First-principles data

According to dielectric-dependent PBE0, the Al0.8P0.2O1.7/GaN interface (remark: a learned potential made the glass) has a theoretical Eg of the dielectric of 8.12 eV. At the dielectric-dependent PBE0 level, the PYO4/4H-SiC interface (remark: a learned potential made the glass) shows a theoretical Eg of the dielectric of 8.07 eV.